compound & symmetry & system & functional & result \\
\hline
Ba3V2S8 & R-3m & - & r2SCAN & electronic permittivity by r2SCAN 6.36 \\
CdGaBO$_4$ & I$\bar{4}$ & element: Ga & an NMR calculation (GIPAW in r²SCAN-L) & largest span of ⁷¹Ga's shielding 30 ppm \\